Simulation summary

binary-encounter-Bethe (BEB) theory on G0W0 levels//ωB97X-D3(BJ) run on gaseous Si(CH2SiMe3)(OMe)3, name: trimethoxy(trimethylsilylmethyl)silane (remark: not checked against measurements) finished: electron-impact TICS at 12 eV = 0.810 Å², electron-impact TICS at 15 eV = 3.81 Å², electron-impact TICS at 20 eV = 11.2 Å², electron-impact TICS at 30 eV = 22.2 Å², electron-impact TICS at 50 eV = 31.2 Å², electron-impact TICS at 70 eV = 33.2 Å²
DFT-HSE06 run on Ba/Mo co-doped tetragonal ZrO2 (P42/nmc) with 3.12% Ba and 3.12% Mo on the cation sites, 0 GPa, Zr30BaMoO64 quasirandom supercell, single configuration (remark: not checked against measurements) finished: minimum pseudocubic lattice parameter = 5.103 Å, median of the three pseudocubic lattice parameters = 5.112 Å, max(a_pc, b_pc, c_pc) = 5.254 Å
optB88-vdW//rev-vdW-DF2 run on the reaction SiH3N(CH3)2* → N(CH3)2* + SiH3* on Si-terminated C54-TiSi2(111) precovered with 5.9 I per nm², 1.36 nm² cell (remark: the same calculation in rev-vdW-DF2 missed its lab check on clean surfaces' barriers; the layer has a lower arrangement that the search missed; the surface itself rearranges; any barrier to entering the layer is left out) finished: E_a,app (from the gas-phase reactant) = 0.18 eV
r²SCAN molecular dynamics run on reconstruction of clean monoclinic HfO2(001) in which S was then put in place of O at 2.8 per nm², recoil ejection of S from the surface, primary knock-on atom S in the topmost position, 2 S–Hf bonds to the slab, directed along the normal toward vacuum, 1.06 nm² cell, 0 K (remark: not checked against measurements; from the kinematics of one elastic head-on hit from behind, so not a sputtering threshold) finished: He ion energy at which the maximum energy transfer equals the threshold recoil energy = 21.3 eV, Ne ion energy at which the maximum energy transfer equals the threshold recoil energy = 8.85 eV, Ar ion energy at which the maximum energy transfer equals the threshold recoil energy = 8.50 eV, Kr ion energy at which the maximum energy transfer equals the threshold recoil energy = 10.5 eV, Xe ion energy at which the maximum energy transfer equals the threshold recoil energy = 13.3 eV, threshold incident electron energy E_th for knock-on ejection = 111 keV
BEEF-vdW + harmonic transition-state theory on rescaled rev-vdW-DF2 geometries and vibrations run on C out-diffusion at the Mo(111) surface, 1.9 at./nm² of C, subsurface-to-surface migration between the most stable sites, starting depth up to 2.15 Å (remark: the same calculation in rev-vdW-DF2 missed its lab check) finished: lg(k/s⁻¹) at 200 °C = -2.2, lg(k/s⁻¹) at 300 °C = 0.5, lg(k/s⁻¹) at 400 °C = 2.4
DFT-r2SCAN run on Ni_W substitutional defect at the coincidence-site interface of tetragonal-phase WSi2(110) and Ti-terminated TiN(111), 0.71 nm² of interface per solute atom, surface cell ratio 4:9, relative rotation 0.2°, residual TiN strain 1.2% / 0.4% (remark: not checked against measurements; an idealized interface, with no sites tried inside the TiN; the conductor would break within itself first) finished: FS segregation energy on the TiN side of the fracture with respect to substitutional solute in bulk WSi2 (negative favors segregation) = -0.64 eV
ωB97M-V without VV10//ωB97X-D3(BJ) run on gaseous P(NEtMe)2(OH), name: bis(ethylmethylamino)(hydroxy)phosphine finished: permanent electric dipole moment = 1.62 D
r²SCAN+rVV10 run on Ni_2 adsorbed on pristine CoSi2(111) with an outermost Si-Co-Si trilayer, energetically preferred flat adsorption geometry finished: minimum Ni-Ni interatomic distance in the cluster = 2.58 Å, min. distance to a surface cobalt atom = 2.24 Å, cluster charge by Bader (QTAIM) partitioning = -0.28 e, sum of the Hirshfeld spin moments of the cluster atoms = 0.7 μB, energy to detach the cluster from the support with its shape held frozen (positive if bound) = 8.09 eV
DFT-HSE06 run on monoclinic ZrO2, Tc atom occupying a Zr lattice site, charge -3, spin 1, about C1 symmetry, nucleus: O with 1 Tc at 2.07 Å and 3 Zr at 2.09 to 2.25 Å, 2.07 Å from the atom with the most spin (remark: this charge is never the stable one; the ground state is unsure) finished: l = 1 component of the spin population in the atom's PAW sphere = 0.031 electrons
LAK on r²SCAN geometries run on amorphous 1:4:1 indium-gallium-zinc oxide, O atom (bonded to 1 In and 2 Ga; 3.29 Å from the defect) at an O vacancy (charge 0; the missing O was bonded to 1 Ga and 2 Zn; nearest metals Zn at 1.5 Å, Ga at 1.7 Å, Zn at 1.9 Å, Ga at 3.2 Å and In at 3.6 Å) (remark: such values missed their lab check; a learned potential made the glass; includes a lasting rearrangement of the glass) finished: ¹⁷O NMR quadrupolar coupling parameter C_Q = 5.65 MHz
r²SCAN ΔSCF run on a-GaZnO (Ga:Zn = 1:2), O atom (neighbours Ga at 1.77 Å (which has 3 O), Zn at 1.98 Å (4 O), Zn at 2.04 Å (4 O); 3.35 Å from the defect) at an O vacancy (charge +2; the missing O was bonded to 1 Ga and 2 Zn; nearest metals Zn at 1.7 Å, Ga at 2.6 Å, Zn at 3.1 Å, Zn at 3.2 Å and Ga at 3.3 Å) (remark: not checked against measurements; a learned potential made the glass; without the cell's charged background, about 0.2 eV higher per unit of positive charge) finished: O 1s BE shift vs. mean O BE of the defect-free film = 0.55 eV
r²SCAN+rVV10 run on bare α-quartz SiO2(0001), closed by siloxane bridges, etch step (*O)2SiF2 + HCl(g) → (*O)SiClF2 + *OH (HCl breaking the Si-O back bond; once the site has reacted with 2 HF), 1.44 nm² cell finished: Δμ_z per cell (TS − initial surface, z pointing out of the surface) = -0.29 e Å, change in outward dipole moment per cell from the initial surface to the adsorbed products = 0.16 e Å
DFT-r2SCAN run on amorphous 2:1:2 indium-gallium-zinc oxide, H atom (of a hydroxyl; nearest O at 0.987 and 1.78 Å; its O has Zn at 1.94 Å (which has 4 O), In at 2.06 Å (5 O)) at interstitial H (charge +1; as a hydroxyl; nearest metals Zn at 2.5 Å, In at 2.7 Å, Zn at 2.7 Å, In at 2.8 Å and In at 3.5 Å) (remark: such values missed their lab check, which had only other elements; a learned potential made the glass; includes a lasting rearrangement of the glass) finished: ²H quadrupole coupling C_Q (eQV_zz/h) = 0.225 MHz, asymmetry parameter of the nuclear quadrupole interaction = 0.09
HSE06 ΔSCF run on SiO2 on Si(001), O atom (bonded to 2 Si at 1.62 to 1.63 Å with an angle of 129°; 4.1 Å from the defect's centre; 2.1 Å into the amorphous SiO2 from the interface) at an O dangling bond (backed by one Si) with added CH3 (charge 0; 4.8 Å into the amorphous SiO2 from the interface) in a stack (remark: atoms' shifts narrowly missed their lab check; one small model of the interface) finished: O 1s core-level shift with respect to the mean binding energy in the interior of a-SiO2 without the defect = -0.60 eV
transition-state theory on RPBE with r²SCAN+rVV10's prefactor run on a single Ni adatom on Cu(100) under 3% of biaxial compression (remark: not checked against measurements) finished: hopping rate per path in the easiest direction at 25 °C = 17 s⁻¹, hopping rate per path in the easiest direction at 100 °C = 3100 s⁻¹, hopping rate per path in the easiest direction at 250 °C = 1.2e+06 s⁻¹, hopping rate per path in the easiest direction at 400 °C = 3.3e+07 s⁻¹
DFT-r2SCAN run on Rh (space group No. 225), Cu_Rh-N_i pair, 108 atoms in the defect-free supercell (remark: not checked against measurements; only an order of magnitude, with no vibrational entropy) finished: log₁₀ K_eq for the pairing reaction X + Y ⇌ XY at 100 °C (dilute limit, concentrations normalized per host atom) = 3.5, log₁₀ K_eq for the pairing reaction X + Y ⇌ XY at 400 °C (dilute limit, concentrations normalized per host atom) = 2.5